Computed values

When a Rh_In center in cubic indium oxide (at the In site with 6 O neighbors (average distance 2.18 Å), spin moment 2 μB in the +2 charge state and 1 μB in the +1 charge state) is calculated with r2SCAN (remark: the host itself traps this carrier about as well; this method missed its lab check), the (+2/+1) charge transition level above the VBM is 0.14 eV and the (+2/+1) charge transition level below the CBM is 1.53 eV.
When a N_C-N_i pair in 4H-silicon carbide (global-minimum configuration found for each charge state) is calculated with r2SCAN (remark: its two charges lie on unlike sites or axes; not checked against measurements), the (+1/0) charge transition level above the VBM is 0.46 eV, the linear pressure coefficient of ε(+1/0) − E_VBM is 5 meV/GPa and the d[EC − ε(+1/0)]/dP is -3 meV/GPa.
We ran r2SCAN on an Ag_i center in ordered Hf0.5Zr0.5O2 (P21) (alloy with ordered site occupancies) (remark: the guest may have taken a host atom's site; this charge state isn't settled) and found that its nearest-neighbour Ag–O distance, charge state -3 is 2.35 Å.
We ran HSE06 on interstitial H near the orthorhombic Hf0.5Zr0.5O2(100)/amorphous SiO2 interface (2.3 Å into the orthorhombic Hf0.5Zr0.5O2 from interface 1, bonded to 1 O at charge +1, bonded to 1 Si at charge -1, Fermi level at the VBM of orthorhombic Hf0.5Zr0.5O2, against H2 molecules) (remark: one site in one model; the H stays a proton, with its electrons on the stack's own atoms; not checked against measurements) and found that its defect formation energy in charge state 0 is 2.55 eV.
When a zero-bias junction of FE ZrO2(001) (Pca2_1) with Zr-terminated ZrN(111) on both sides (film thickness 8 cation planes, misfit strain taken up by rock-salt ZrN, sharp interfaces, no domain walls, P measured from cubic fluorite) is calculated with spin-polarized r2SCAN+rVV10 on geometries relaxed without spin (remark: the same calculation in r2SCAN+rVV10 missed its lab check; the electrode is strained by up to 6.2%; a band edge is near the Fermi level in r2SCAN+rVV10, so carriers may spill into the film; electrons in the film probably pin an interface's barrier; includes any change in the interface's bonding), the n-type SBH difference between polarization states (away from minus toward the electrode) is 0.59 eV.
When wurtzite GaN co-doped with Be (12.5% of cation sites) and Hf (12.5% of cation sites) (fully relaxed, one Ga36Be6Hf6N48 SQS, lowest unconstrained polarization switching pathway found for 48 f.u.) is calculated with r2SCAN+rVV10, the cell volume per cation at the saddle point is 23.06 Å^3, the c/a ratio at the saddle point is 1.613 and the calculated bandgap energy (at the transition state) is 2.25 eV.
We ran LC-ωPBE-D3(BJ)/SMD//B3LYP-D4 on HF-mediated aqueous-phase cleavage of the Si-O bond at Si(OH)2-O in the ring Si(OH)2O(SiH2O)3, standing for SiO2 (3 additional explicit water molecules, 1 M etchant, associative mechanism) (remark: this method missed its lab check) and found that its ΔG(TS4) vs. separated reactants (Si–O cleavage, 25 °C) is 48.2 kJ/mol.
We ran optB88-vdW//rev-vdW-DF2 on Si2H6* scission to SiH3SiH2* + H* on Si-terminated IrSi (011) (axis convention b < a < c) precovered by 5.1 F nm⁻² (1.57 nm² surface supercell) (remark: the same calculation in rev-vdW-DF2 missed its lab check on clean surfaces' barriers; any barrier to entering the layer is left out) and found that its TS energy vs. gas-phase reactant is -0.74 eV.
We ran r2SCAN on a Ga atom (bonded to 4 O; 2.52 Å from the defect) at interstitial H (charge -1; as a hydroxyl; nearest metals Zn at 2.4 Å, Zn at 2.4 Å, Ga at 2.5 Å, Zn at 2.9 Å and Zn at 3.1 Å) in amorphous ternary oxide containing gallium and zinc in a mole ratio of 1 to 2 (remark: not checked against measurements; a learned potential made the glass; metals trap two of the electrons, and in HSE06 such forms are almost never as stable as charge +1; includes a lasting rearrangement of the glass; without the cell's charged background, about 0.2 eV higher per unit of positive charge; with the core hole its sign may differ) and found that its initial-state Ga 1s core-level binding energy shift relative to the Ga average in the defect-free film is -0.33 eV and its change in the atom's initial-state Ga 1s binding energy on introducing the defect is 0.22 eV.
We ran rev-vdW-DF2 on hydrogen replacing one silicon atom in the topmost atomic plane of the nickel/silicon-terminated (010) surface of NiSi (b<a<c, H to one side of the vacancy, vacancy creation included) and found that its h_H above the clean-surface top atomic plane is 0.61 Å, its shift of H from its lattice site is 1.40 Å, its minimum H–Ni interatomic distance is 1.60 Å, its q_Bader(H) is -0.25 e and its maximal displacement magnitude among host atoms is 0.14 Å.
When V_Ga near the interface of Si3N4 on polar Al0.25Ga0.75N surfaces (0.7 Å deep in Al0.25Ga0.75N, measured from interface 1 (metal-polar (0001) face of Al0.25Ga0.75N against Si3N4), 4 N neighbours) is calculated with TASK (remark: one site in one model; includes a wider rearrangement of the stack; the same calculation in HSE06 missed its lab check), the effective Hubbard correlation energy U of the defect at charge +1 is 1.38 eV and the effective Hubbard correlation energy U of the defect at charge 0 is -0.39 eV.
We ran B2GP-PLYP-D3(BJ)//ωB97X-D3(BJ) on gaseous Cu(NH3) (name: amminecopper) (remark: not checked against measurements) and found that its adiabatic electron affinity EA_ad (anion fragments into a weakly bound complex) is 0.77 eV and its negative-ion vertical detachment energy (ion made up of loosely held fragments) is 1.29 eV.
We ran r2SCAN on HSE06 geometries on an O_N-O_N pair in wurtzite aluminum nitride (charge -1, spin 1/2, about C1 symmetry, nucleus: Al with 3 N at 1.94 to 1.98 Å and 1 Al at 2.54 Å, 3.0 Å from the atom with the most spin) (remark: this charge is never the stable one) and found that its ²⁷Al quadrupolar coupling constant is -9.16 MHz and its spin density integrated over the atom's Voronoi cell is 0.156 electrons.
When bismuth-doped In2O3 (Ia-3) with [Bi_In] = 1.9×10²¹ cm⁻³ (6.25% of that sublattice) (ordered array of neutral impurities, 6 nearest-neighbor O, pure host's r2SCAN lattice, local symmetry -3, spin-orbit coupling neglected) is calculated with LAK on r2SCAN geometries (remark: not checked against measurements; another form is close in energy, and other methods may prefer it), the calculated average in-gap impurity band energy relative to the VBM is 1.02 eV, the calculated in-gap impurity band minimum (energy above the VBM) is 0.59 eV, the calculated upper edge of the in-gap impurity band relative to the VBM is 1.11 eV, the degree of filling of the impurity band in the forbidden gap is 100 %, the Bi character of the in-gap impurity band is 24 % and the contribution from the neighbours of Bi to the impurity band in the band gap is 60 %.
When amorphous Ta39Al14N47 with one added Ga atom (starting positions at the largest voids, after relaxation, mean over sites) is calculated with RPBE on r2SCAN geometries (remark: the same calculation in r2SCAN missed its lab check; a learned potential made the glass; other atoms move most in some hops; single hops understate the barrier to diffusion), the single-hop diffusion barrier, easiest hop is 1.10 eV and the solution energy at the saddle point of the lowest-barrier hop, relative to bulk Ga is 2.86 eV.
We ran r2SCAN+rVV10 on rev-vdW-DF2 geometries on an ordered monolayer of the alcohol C10H5F17O (R-OH → RO* + H*, R = 1H,1H,2H,2H-perfluorodecyl, H* on a surface anion) on bare m-ZrO2(-111) surface (3.38 molecules per square nanometre, with 3 in the computational cell) (remark: this kind of calculation missed its lab check; such changes were mostly too negative; protons moved, so the layer isn't quite the equation's product) and found that its vacuum level shift ΔE_vac on coating, excluding band bending is 0.06 eV.